Ti2Nb4Ni5Ru [I4mm] by BEEF-vdW -> enthalpy of formation -0.24 eV per atom
tetragonal magnesium indium sulfide [I-4, no. 82] by GGA-PBEsol -> enthalpy of formation -0.82 eV per atom
monoclinic zirconium titanium molybdenum nitride (ZrTiMo2N2) [Pm, no. 6] by r²SCAN -> enthalpy of formation -0.91 eV per atom
hexagonal intermetallic YPdSn [P-62m, no. 189] by HSE (remark: doubtful: it includes the strain energy of another functional's geometry) -> enthalpy of formation -1.11 eV per atom
Rb4ZnSb2 [R-3m] by GGA-PBEsol -> enthalpy of formation -0.40 eV per atom
monoclinic scandium indium selenide (ScInSe3) [P2_1/m, no. 11] by PET-OMAD-S (machine-learned potential) -> enthalpy of formation -1.08 eV per atom
orthorhombic ZnCdGeO4 [Imma, no. 74] by optB88-vdW (remark: doubtful: it includes the strain energy of another functional's geometry) -> enthalpy of formation -1.62 eV per atom
trigonal intermetallic La3Sn2Ga [P-3m1, no. 164] by GGA-PBEsol -> enthalpy of formation -0.65 eV per atom
Sb2SnSe5 [P1] by PET-OMAD-S+D3(BJ) (machine-learned potential) -> enthalpy of formation -0.11 eV per atom
orthorhombic intermetallic Ba2IrCu [Amm2, no. 38] by HSE (remark: doubtful: it includes the strain energy of another functional's geometry) -> enthalpy of formation -0.07 eV per atom
cubic intermetallic Li2AgSn [F-43m, no. 216] by r²SCAN -> enthalpy of formation -0.37 eV per atom
hexagonal barium nickel arsenide (BaNiAs) [P-6m2, no. 187] by GGA-PBEsol -> enthalpy of formation -0.73 eV per atom
monoclinic Al2In2SbAs3 [Cm, no. 8] by GGA-PBEsol -> enthalpy of formation -0.24 eV per atom
orthorhombic AgLaSrSSe2 [Cmcm, no. 63] by r²SCAN+D3(BJ)-ATM -> enthalpy of formation -1.87 eV per atom
BaAgGaSn2 [I4mm] by HSE -> enthalpy of formation -0.46 eV per atom
triclinic CdZn3Mg2S2Se4 [P1, no. 1] by HSE -> enthalpy of formation -1.07 eV per atom